Computed values

Calculations on trigonal Zn6SSe5 (space group P3m1, trigonal) with PET-MAD-S 1.6 (machine-learned potential) yield a lowest optical-branch frequency at the BZ center (negative for an imaginary mode) of 33.47 1/cm.